Computed values

Compound & Symmetry & Case & Theory & Result \\
\hline
Pt5Au & P4/mmm & +2.4% biaxial strain in the (001) plane & EAM (force field) & E$_{strain}$ 5.052 meV/atom; mean in-plane stress σ$_∥$ (positive = tensile) 1.807 GPa \\
rock-salt YN & Fm-3m & +1.2% shear strain between [001] and [110] & PBEsol & E$_{strain}$ 0.816 meV/atom; shear stress σ$_s$ 1.531 GPa \\
HgZn$_4$SeTe$_4$ & Cm & +1.5% (001) biaxial strain & PBEsol & E$_{strain}$ 2.530 meV/atom; mean in-plane stress σ$_∥$ (positive = tensile) 0.956 GPa \\
Li$_4$AgCl$_5$ (lithium silver chloride) & R3m & under uniaxial strain of +2% in the [1-100] direction, other dimensions fixed & r2SCAN+D4 & E$_{strain}$ 0.937 meV/atom; σ$_{uniaxial}$ (tensile > 0) 0.700 GPa \\
AgCu$_2$PS$_4$ & Pmn2$_1$ & -0.8% (001) biaxial strain & PET-OMat-S (machine-learned potential) & E$_{strain}$ 0.995 meV/atom; mean in-plane stress σ$_∥$ (positive = tensile) -1.052 GPa \\
L12 Au$_3$Cu & - & -2% (110) biaxial strain & LDA & E$_{strain}$ 6.993 meV/atom; mean in-plane stress σ$_∥$ (positive = tensile) -3.596 GPa \\
rhombohedral perovskite LaAlO$_3$ & - & +2.4% biaxial strain parallel to (10-10), zero out-of-plane strain & PBEsol & E$_{strain}$ 15.09 meV/atom; mean in-plane stress σ$_∥$ (positive = tensile) 9.640 GPa \\
MgHg$_4$S$_4$Se & R3m & +1.6% (0001) biaxial strain & r2SCAN & E$_{strain}$ 3.819 meV/atom; mean in-plane stress σ$_∥$ (positive = tensile) 1.458 GPa \\
anatase TiO$_2$ & - & +1.6% (001) biaxial strain & PBEsol & E$_{strain}$ 5.020 meV/atom; mean in-plane stress σ$_∥$ (positive = tensile) 4.649 GPa \\
HfRhNiCu intermetallic & Pmmm & -0.8% (001) biaxial strain & PET-OMat-S (machine-learned potential) & E$_{strain}$ 1.738 meV/atom; mean in-plane stress σ$_∥$ (positive = tensile) -2.524 GPa \\
Cu2CdSiSeTe3 & Cm & -3% uniaxial strain along [100], other dimensions held & r2SCAN & E$_{strain}$ 7.390 meV/atom; σ$_{uniaxial}$ (tensile > 0) -3.026 GPa \\
Ga$_3$P$_2$As & P3m1 & +3% (0001) biaxial strain & r2SCAN-L & E$_{strain}$ 24.43 meV/atom; mean in-plane stress σ$_∥$ (positive = tensile) 5.003 GPa \\